Calculated properties

monoclinic (P21/c) ZrO2 with Sr on 6.25% of the cation sites and W on 6.25% of the cation sites, stress-free, one quasi-random Zr28Sr2W2O64 cell
functional: HSE06 on r²SCAN+rVV10 geometries
remark: not checked against measurements
calculated Eg (counting any defect levels): 3.96 eV